Calculated properties

When ordered AgBr₀.₂₅Cl₀.₇₅ [Pm3̄m, #221] is calculated with DFT-PBE, the theoretical density is 5.630 g/cm³, the avg. NN distance r_NN is 2.835 Å, the unit-cell parameter a is 5.669 Å, the mean Br–neighbor distance (6 nearest neighbors) is 2.835 Å and the mean Cl–neighbor distance (6 nearest neighbors) is 2.835 Å.
We ran DFT-PBE on Ni₂PtRuSi₄Zr₂ [C222, #21] and found that its theoretical density is 7.910 g/cm³, its avg. NN distance r_NN is 2.451 Å, its unit-cell parameter a is 5.429 Å, its b is 10.08 Å, its c-axis lattice parameter is 5.433 Å and its mean Ru–neighbor distance (4 nearest neighbors) is 2.325 Å.
When ordered SnS₁.₅Te₀.₅ [Ima2, #46] is calculated with DFT-PBE, the theoretical density is 4.749 g/cm³, the avg. NN distance r_NN is 2.661 Å, the unit-cell parameter a is 7.912 Å, the b is 10.78 Å, the c-axis lattice parameter is 7.562 Å and the mean Te–neighbor distance (3 nearest neighbors) is 2.918 Å.
When C₂O₆Ti [C222, #21] is calculated with DFT-PBE, the theoretical density is 2.665 g/cm³, the avg. NN distance r_NN is 1.429 Å, the unit-cell parameter a is 4.290 Å, the b is 9.037 Å, the c-axis lattice parameter is 5.398 Å and the mean Ti–neighbor distance (4 nearest neighbors) is 1.809 Å.